Computed values

At the r2SCAN0 level, triclinic SnCd$_2$GeP$_3$As (space group P1, #1) (remark: doubtful: it includes the strain energy of another functional's geometry) shows an energy of mixing from Cd2Ge2P3As and Cd2Sn2P3As in the C2 structure of 3.722 meV/atom.